Computed values

With r2SCAN+rVV10, we obtain for the reaction Si-CH3 + H2 → Si-H + CH4 of one molecule with one Si-CH3 bond in a-SiC:H with 42 at.% H (modeled as Si₄₀C₄₄H₆₀) (at one 1.89 Å bond picked for a low transition state, with the attacked Si bonded to 3 C and 1 Si, and the leaving C to 3 H and 1 Si at angles of 107°, 107° and 119° to the bond) (remark: the glass is a bond-switching model; other bonds change too) a ΔE_ZPE at the TS (vs. free gas + empty glass) of 0.09 eV.